Computed values

| formula | symmetry | method | mixing enthalpy with respect to C2 Cu$_{2}$CdGeS$_{2}$Te$_{2}$ and C2 Ag$_{2}$CdGeS$_{2}$Te$_{2}$ [meV per atom] |
|---|---|---|---|
| CdAgCuGeS$_{2}$Te$_{2}$ | P1, triclinic | SOGGA | -0.742 |